Simulation summary

Compound	Symmetry	Theory	Result
SrCoOSe	P63mc	r²SCAN	electron effective mass for density of states calculations 6.9 mₑ; conduction-band effective DOS at room temperature 4.5e+20 cm⁻³; energy of the next same-spin conduction band above the lowest conduction band 0.00 eV; effective hole mass 5.4 mₑ; m_dh* 8.3 mₑ; effective valence band density of states (300 K) 6e+20 cm⁻³
Ag3BaSb2	C2/m	r2SCAN+rVV10	number of 5p electrons per barium atom in filled states 6.0; band center ε_5p − E_F of occupied Ba states -13.93 eV; number of 4d electrons per silver atom in filled states 9.9; band center ε_4d − E_F of occupied Ag states -4.97 eV; number of 5s electrons per antimony atom in filled states 1.7; band center ε_5s − E_F of occupied Sb states -9.56 eV
Cl5Fr2NbS	I4mm	HSE	calculated smallest valence-to-conduction band separation at the same k-point 3.14 eV; calculated E_g^SOC 3.00 eV; calculated direct band gap with SOC 3.10 eV
BiSbTe	Pnma	r2SCAN+rVV10	average volume of bismuth atoms by Bader partitioning 29.4 Å^3; average volume of antimony atoms by Bader partitioning 32.6 Å^3; average volume of tellurium atoms by Bader partitioning 37.3 Å^3